A La–Li defect pair (La_{Hf}–Li_{i}) in monoclinic hafnium oxide (charge +1, spin 1/2, about C1 symmetry, nucleus: Hf with 7 O at 1.99 to 2.26 Å, 2.23 Å from the atom with the most spin) was studied in PBEsol on HSE06 geometries (remark: the isotropic part lacks core polarization), where its ¹⁷⁷Hf isotropic hyperfine parameter a_iso equals -13.6 MHz and its dipolar ¹⁷⁷Hf hyperfine coupling constant T (A∥ = a_iso + 2T) equals -0.66 MHz.